Task: estimate the SG4 result for the (010) surface of MgHgZnS3 (Imm2) (8.0 Å film) (remark: doubtful: it includes the strain energy of another functional's geometry).
Answer: surface energy σ 0.4 J/m²

Q: What does DFT-r2SCAN give for orthorhombic rubidium palladium platinum oxide Rb2PdPtO4(010) (Amm2) (4.9 Å thick)?
A: The surface energy σ is 0.2 J/m².

Task: estimate the PET-MAD-S 1.6 (machine-learned potential) result for tetragonal intermetallic W2Mo5(101) (I4/mmm) (9.3 Å thick).
Answer: surface energy σ 3.6 J/m²

Task: estimate the EAM (force field) result for tetragonal intermetallic Pd2AuCu3(110) (P4/mmm) (4.3 Å thick).
Answer: surface energy σ 1.4 J/m²

Task: estimate the DFT-PBEsol result for the (110) surface of Pt5Ni4 (I4/mmm) (22.7 Å film).
Answer: surface energy σ 2.2 J/m²

Task: estimate the HSE12s result for monoclinic intermetallic CaAg3Ga3(010) (P2_1/m) (4.4 Å thick) (remark: doubtful: it includes the strain energy of another functional's geometry).
Answer: surface energy σ 0.7 J/m²

Q: What does DFT-PBEsol give for the (001) surface of AlNbO4 (P2/c) (9.7 Å film)?
A: The surface energy σ is 1.5 J/m².

Task: estimate the r2SCAN-L result for the (100) surface of Ti2Al5 (C2/m) (5.7 Å film) (remark: doubtful: it includes the strain energy of another functional's geometry).
Answer: surface energy σ 1.8 J/m²